- ThCr2Si2-type BaRu2As2 (I4/mmm): GGA-PBE E_f -0.69 eV/atom
- cubic Gd₄As₃Te (Pm-3m): r²SCAN cell volume per atom 26.6 A^3/atom
- tetragonal BaAgP (I4₁md): r2SCAN+rVV10 net spin moment 0.00 Bohr magnetons per atom
- orthorhombic UNCl₃ (Cmcm): r2SCAN+rVV10 ρ_calc 4.91 g/cm3, energy relative to competing phases 232 meV per atom, E_coh 4.62 eV/atom